Simulation summary

scalar-relativistic r²SCAN run on an isolated pair of neutral Ru and Lu atoms, lowest electronic state found, positive if the Lu end is positive finished: dipole moment at R = 0.8 Å = 2.29 D, dipole moment at R = 0.9 Å = 2.51 D, dipole moment at R = 1 Å = 2.78 D, dipole moment at R = 1.1 Å = 2.92 D, dipole moment at R = 1.2 Å = 2.82 D, dipole moment at R = 1.3 Å = 2.42 D
optB88-vdW//rev-vdW-DF2 run on splitting of chemisorbed Al(CH3)2BrCl into adsorbed Al(CH3)2Cl and a bromine adatom on Al-terminated Al3Ta(110) (remark: the same calculation in rev-vdW-DF2 missed its lab check) finished: energy barrier for the surface reaction from the adsorbed initial state = 0.57 eV
r²SCAN+rVV10 run on NF3 on am-SiO2 with a surface Si-CH3 concentration of 4.1×10¹⁴ cm⁻², adsorbed as the whole molecule, 0.69 per square nanometre (remark: one small patch, and a learned potential made the glass; at best metastable, as a reacted form is lower in r2SCAN+rVV10) finished: deformation energy of the surface = 0.01 eV, energy cost of distorting the adsorbate from its free geometry to its adsorbed geometry = 0.00 eV, adsorbate-surface interaction energy E_int at the adsorbed geometry = -0.35 eV, dispersion component of the adsorption energy from the nonlocal correlation functional = -0.26 eV, zero-point energy change upon adsorption (ΔZPE) = 0.02 eV, highest harmonic wavenumber of the adsorbate = 1040 cm⁻¹
harmonic transition-state theory on RPBE//rev-vdW-DF2 run on surface reaction CH3CHCHC_ads → CH3CCHC_ads + H_ads on single-crystal Ru(10-15) finished: decadic logarithm of the forward rate coefficient in s⁻¹ at 200 °C = 10.3, decadic logarithm of the forward rate coefficient in s⁻¹ at 300 °C = 10.8, decadic logarithm of the forward rate coefficient in s⁻¹ at 400 °C = 11.1, log10 of the backward rate constant in site⁻¹ s⁻¹ at 300 °C and unit coverages = 6.9
HSE06 hybrid DFT run on missing In atom with 2 H atoms added, near the boundary of amorphous Al2O3 on amorphous In3GaZn2O8, depth in a-In3GaZn2O8 = 2.3 Å, relative to interface 1 (remark: one site in one model; one charge is only metastable; the glass itself may hold the carrier; this method missed its lab check) finished: Et − Ev (+1/0), a-In3GaZn2O8 = 2.44 eV
HSE06 on r²SCAN geometries run on a-InGaZnO4 model prepared by cooling at 270 K/ps, O atom (bonded to 2 Ga and 1 Zn; 2.99 Å from the defect) at an O vacancy holding two H (charge 0; as two H on metals; the missing O was bonded to 2 In and 1 Ga; nearest metals Ga at 1.8 Å, In at 2.3 Å, Zn at 2.8 Å, In at 2.9 Å and Zn at 3.5 Å) (remark: such values missed their lab check; a learned potential made the glass; includes a lasting rearrangement of the glass) finished: oxygen-17 quadrupolar coupling C_Q = 5.62 MHz
transition-state theory on r²SCAN+rVV10 run on bare W(110), reaction [C2H3O2]* + Mo(NtBu)2(NMe2)2 → NMe2* + [C2H3O2]Mo(NtBu)2(NMe2)* (Mo(NtBu)2(NMe2)2 = bis(tert-butylimido)bis(dimethylamido)molybdenum) at a full inhibitor layer of acetic acid (bound by AcOH → C2H3O2* + ½ H2; 7.4 per nm²), 1.48 nm² cell, gas at 10 Pa (remark: not checked against measurements; from a constrained structure, not a true saddle; the final products' energy is unknown; with estimated vibrations) finished: common logarithm of the net per-site reaction rate in s⁻¹ at 150 °C, competition from other reactions ignored = -84.5, common logarithm of the net per-site reaction rate in s⁻¹ at 250 °C, competition from other reactions ignored = -69.6, common logarithm of the net per-site reaction rate in s⁻¹ at 350 °C, competition from other reactions ignored = -59.5
PBEsol ΔSCF on HSE06 geometries run on amorphous HfO2 on amorphous SiO2, Si atom (bonded to 3 O at 1.65 to 1.68 Å; 1.6 Å from the defect's centre; 3.3 Å into the amorphous SiO2 from the interface) at an O vacancy (charge -1; spin moment 1 μB; 3.1 Å into the amorphous SiO2 from the interface) in a stack (remark: atoms' shifts narrowly missed their lab check; one small model of the interface; the mean of any spin-split line; the frozen core made Si's shifts 12% too large in test molecules) finished: Si 2p core-level shift relative to the same atom in the defect-free structure = -2.34 eV
r²SCAN+rVV10 run on gadolinium and scandium co-doped monoclinic Hf0.5Zr0.5O2 (P21/c) on 3.12% and 3.12% of cation sites respectively, with 1.56% of O sites vacant for charge compensation, zero stress, one Hf15Zr15GdScO63 special quasirandom structure (SQS) finished: average effective coordination number of Gd = 6.7, average length of bonds to Gd = 2.279 Å, average effective coordination number of Hf = 6.7, average length of bonds to Hf = 2.127 Å, average effective coordination number of Zr = 6.6, average length of bonds to Zr = 2.138 Å
transition-state theory on rev-vdW-DF2//r²SCAN+rVV10 run on Cl-covered Si(001)-2×1, strained by +1.5% in its plane, reaction GeH4(g) + Cl* → H* + GeH3Cl(g) (exchange with a surface group; the two bonds swap partners) at a surface Si atom, 2.44 nm² cell (remark: not checked against measurements) finished: log rate (base 10, s⁻¹ per free site) with the gas at 1 Torr as the initial state, at 400 °C = -7.5, log rate (base 10, s⁻¹ per free site) with the gas at 1 Torr as the initial state, at 600 °C = -5.0, log rate (base 10, s⁻¹ per free site) with the gas at 1 Torr as the initial state, at 800 °C = -3.4, log rate (base 10, s⁻¹ per free site) with the gas at 1 Torr as the initial state, at 1000 °C = -2.3
a mean-field microkinetic model on rev-vdW-DF2 (worse than guessing on published processes) run on Ir thermal ALD (CpIr(C2H4)2/purge/O2/purge) on Ir(211), doses: 10 Pa for 2 s then 100 Pa for 10 s, with 5 s purges (remark: this model missed its lab check; every site acts as a step edge in the model; the precursor already loosens a ligand as it lands; the model has no sink for the precursor's carbon, so any that stays limits growth; etching; that may be false, as this functional puts deposition too far uphill; the outcome rests on a by-product's vapour pressure, which is very unsure; etching may be this functional's error) finished: net Ir GPC at 400 °C = -3.9 atoms/nm²
HSE06+rVV10 on r²SCAN+rVV10 geometries run on lead adatom on freestanding polycrystalline-type graphene with a 21.8° tilt grain boundary of pentagon-heptagon (5-7) dislocations (remark: the same calculation in r2SCAN+rVV10 missed its lab check) finished: E_ads at the most favorable site, referenced to the isolated atom, positive for binding = 0.87 eV, transition-state energy relative to the isolated atom, for passage through the sheet = 9.32 eV, energy change from an adatom on the pristine sheet to the most stable site = -0.41 eV, transition-state energy for passing through the sheet, relative to an adatom on the pristine sheet = 9.78 eV
CCSD(T)//ωB97X-D3(BJ) run on the gas-phase dissociative electron attachment e⁻ + AlMe2(NH2) → AlMe2 + NH2⁻ (remark: not checked against measurements) finished: minimum energy thermochemically required for the reaction at 0 K = 3.99 eV
a collision-limit estimate on ωB97M(2)//PBE0-D3(BJ) run on the gas-phase reaction ReF2 → ReF + F (remark: not checked against measurements; a ground state's spin is unsure) finished: log10 of the upper limit to the high-pressure-limit rate constant (s⁻¹) at 200 °C = -43.3, log10 of the upper limit to the high-pressure-limit rate constant (s⁻¹) at 300 °C = -32.8, log10 of the upper limit to the high-pressure-limit rate constant (s⁻¹) at 400 °C = -25.5
r²SCAN+rVV10 on rescaled r²SCAN geometries run on RhSi in Pnma, B trapped at a vacancy of Si, B next to 6 Rh and 2 Si, including the vacancy's formation, B taken from α-rhombohedral B, removed Si referred to the pure element (remark: not checked against measurements) finished: dissolution energy neglecting zero-point vibrations = 2.04 eV
ωB97M-V/SMD//B3LYP-D4 run on aqueous Ga(OH)2(H2O)-OSi(OH)3, before any attack on the bond shown by the dash finished: Wiberg index of the scissile Ga–O bond to the leaving group = 0.61, net atomic charge of the gallium centre from intrinsic atomic orbitals = 1.41 e, IAO partial charge of the leaving oxygen atom = -1.03 e, E(HOMO) = -11.000 eV, LUMO level (possibly a diffuse orbital) = 0.360 eV